Simulation summary

RhCo [P-6m2] by PBE => C12 146.6 GPa, C13 121.1 GPa, C33 403.1 GPa, C44 91.68 GPa, maximum site-projected spin moment 1.954 Bohr magnetons
NiPdCo [#156] by PBEsol => C12 155.1 GPa, C13 127.4 GPa, C33 391.1 GPa, C44 84.45 GPa, maximum site-projected spin moment 1.859 Bohr magnetons
HfZrSiGeO8 [I-4m2] by LDA => C12 84.90 GPa, C13 154.8 GPa, C33 488.6 GPa, C44 97.91 GPa
NiPtCo2Fe2 [#123] by PBE => C12 187.7 GPa, C13 170.0 GPa, C33 236.1 GPa, C44 116.6 GPa
CoMnVTi [#99] by PBE => C12 121.0 GPa, C13 130.9 GPa, C33 317.9 GPa, C44 68.32 GPa, VRH Poisson's ratio 0.320, longitudinal wave speed cL in a polycrystal 6.569 km/s
CoRhFe2 [#123] by PBEsol => C12 175.7 GPa, C13 194.8 GPa, C33 279.9 GPa, C44 136.1 GPa, maximum site-projected spin moment 2.906 Bohr magnetons, VRH Poisson's ratio 0.320